Calculated properties

Crystal, Symmetry, System, Theory, Remark, Result
Ti3Au2In, "P4/mmm, no. 123", -, DFT (PBEsol), -, formation energy -0.35 eV per atom
HfCuPb, "P63/mmc, no. 194", with the lattice vectors of HfCuSn, DFT (PBEsol), -, density of states within about 0.2 eV of the Fermi level 0.332 states/eV per atom
BePb5S4Te2, P3m1, -, HSEsol, -, calculated smallest direct gap 1.535 eV
Cs2SnCl4I2, "I4/mmm, no. 139", -, DFT (PBEsol), -, volume 34.9 Å³ per atom
NiCu4Al2, "I4mm, no. 107", -, hybrid DFT (HSE06), doubtful: it includes the strain energy of another functional's geometry, formation energy -0.03 eV per atom
PbPd6Bi, "Amm2, no. 38", -, vdW-DF2, -, density of states within about 0.4 eV of the Fermi level 0.450 states/eV per atom
FeCu4S5, I-4, -, DFT-LDA, -, net magnetic moment 0.24 μB per atom
InAl2C, "P63/mmc, no. 194", -, optB88-vdW, -, density of states within about 0.2 eV of the Fermi level 0.136 states/eV per atom